Crystal & Space group & Theory & Result \\
\hline
LiSnP & R-3m & r2SCAN+D3(BJ) & density of states within about 0.2 eV of the Fermi level 0.071 states/eV per atom \\
NbV4W & F-43m & r2SCAN meta-GGA & volume 14.6 Å³/atom \\
VRuRhPt & Pmmm & r2SCAN meta-GGA & formation energy -0.41 eV/atom \\
Sc2IrNi3 & R-3m & HSE06 hybrid DFT & formation energy -0.59 eV/atom \\